Calculated properties

r2SCAN predicts that Cs3Fe4(PO4)4 (No. 1) has a crystallographic density Dx of 3.57 g cm⁻³, an energy above the lowest-energy combination of other phases of 36 meV/atom and a density of states at the Fermi level of 0.54 per eV per atom.
r2SCAN predicts that Sr2MnP2 (No. 129) has a crystallographic density Dx of 3.68 g cm⁻³, an energy above the lowest-energy combination of other phases of 119 meV/atom, an energy of cohesion of 3.77 eV atom⁻¹ and a density of states at the Fermi level of 0.52 per eV per atom.